PBEsol predicts that PbCd4Se5 (space group Imm2) (+5.4% shear strain between [100] and [010]) has a theoretical E_gap of 1.2 eV.

PBEsol predicts that La2Lu3ZrGa4 (space group C222, no. 21) has an aggregate compressional wave velocity VP of 3.808 km/s, a polycrystalline shear wave velocity of 2.128 km/s and a Debye temperature ΘD from the average sound velocity of 242.8 K.